Calculated properties

DFT-PBE gives AlIn3 [Pm-3m] (remark: doubtful: the cell and its end members may not have kept one structure) a mixing enthalpy (reference states: Al and In, both in space group Fm-3m) of 124.7 meV/atom.